{"compound": "a free-standing (001) film of 3 cation layers cut from α-PbO2-type (Pbcn) GeO2", "system": "indexed on a 4.3 × 5.3 × 4.8 Å cell, bare", "method": "one-shot HSE06 on r2SCAN+rVV10 orbitals and geometries", "remark": "not checked against measurements", "energy of the bulk counterpart above bulk rutile (P42/mnm) [meV per cation]": 115}
{"compound": "unsupported 2-cation-layer slab model of the brookite TiO₂ (100) surface", "system": "pristine surface, indexed using lattice parameters 9.2, 5.4 and 5.1 Å", "method": "one-shot HSE06 on r2SCAN+rVV10 orbitals and geometries", "remark": "not checked against measurements; these methods wrongly put other TiO2 phases below rutile", "energy of the bulk counterpart above bulk rutile (P42/mnm) [meV per cation]": -42.7}